DFT results

Within r²SCAN+rVV10, adsorbed CO on graphite(0001) (adsorbed without dissociation, 0.77/nm²) is found to have an adsorption energy (negative if bound) of -0.14 eV.
CH3 adsorbed on Al/Ni-terminated NiAl(110) precovered with 3.7 (Cp) per nm² (1.64 nm² cell) was studied in r²SCAN+rVV10//rev-vdW-DF2 (remark: the same calculation in rev-vdW-DF2 missed its lab check on clean surfaces), where its adsorption energy E_ads (negative = bound) equals -1.57 eV.
Within r²SCAN+rVV10//rev-vdW-DF2, BH3 adsorbed on Ru(10-15) precovered with 11.8 B per nm² (1.35 nm² cell) (remark: the same calculation in rev-vdW-DF2 missed its lab check on clean surfaces) is found to have an adsorption energy E_ads (negative = bound) of -2.96 eV and a ΔΔE_ads vs. clean surface (positive = weaker binding) of 0.24 eV.
Within rev-vdW-DF2//r²SCAN+rVV10, NH2 adsorbed on bare α-Al2O3(1-102) (coverage 0.82 per nm², intact) (remark: not checked against measurements) is found to have an adsorption energy (negative if bound) of -1.52 eV.